Crystal  Symmetry  System  Theory  Remark  Result
Al1 As1 In2 Sb2 (100) surface  No. 44  6.6 Å film  HSE  -  electron affinity χ 4.41 eV
As2 Ge2 Te5  No. 164  neutral arsenic vacancy ($\mathrm{V_{As}}$), 36-atom cell, from the pure elements  r²SCAN+rVV10  doubtful: it includes the strain energy of another functional's geometry  energy of formation 0.51 eV
Ge1 Pt2 Si1 (010) surface  No. 26  6.1 Å film  GGA-PBE  -  E$_{vac}$ − E$_{F}$ 4.72 eV
Br1 Cl5 K6 (110) surface  No. 10  7.9 Å film  GGA-PBE  -  ⟨d$_{NN}$⟩ 2.960 angstrom; geometric slab thickness excluding atomic radii 6.276 angstrom; shortest interatomic distance d$_{min}$ 2.929 angstrom
intermetallic YAg$_{2}$Au$_{2}$In  No. 44  -  GGA-PBEsol  doubtful: it includes the strain energy of another functional's geometry  energy of mixing ΔE$_{mix}$ (reference states: YAg$_{4}$In and YAu$_{4}$In, both in space group F-43m) -29.34 meV/atom
B19 TiAu  Pmma  (110) surface, 6.1 Å film  RPBE  -  net magnetic moment μ 0.35 Bohr magnetons per atom
SiGe5N8  Pm  neutral Cu interstitial, 28-atom cell, from the pure elements  PBE+D3(BJ)  doubtful: it includes the strain energy of another functional's geometry  energy of formation 2.73 eV
zinc-blende CdSe  F-43m  In substituting for Cd, 1 in 16  GGA-PBE  doubtful: the moment doesn't fit the electron count, so bands are partly filled on this k-mesh  total spin moment per cell 0.504 μB; highest spin moment of any atom 0.121 μB
tantalum niobium nitride TaNbN$_{2}$  No. 25  (010) face, 10.3 Å film  r²SCAN  -  E$_{vac}$ − E$_{F}$ 4.36 eV
ScAl3O6  R3  Zr substituting for Sc, 1 in 4  GGA-PBE  -  computed largest eigenvalue gap in the neighborhood of the Fermi level 4.975 eV; computed E$_{gap}$ (HOMO-LUMO) 0.000 eV
zirconium titanium silicide ZrTiSi$_{2}$  No. 31  (100) face, 7.5 Å film  GGA-PBE  -  surface energy σ 1.82 J/m2
intermetallic Fe$_{7}$Co$_{6}$Ni  No. 10  neutral cobalt on the iron site ($\mathrm{Co_{Fe}}$) (site 3 of 4), 28-atom cell  GGA-PBE  -  mean radial displacement of the defect's first coordination shell (positive outward) 0.032 angstrom; maximum host-atom displacement 0.130 angstrom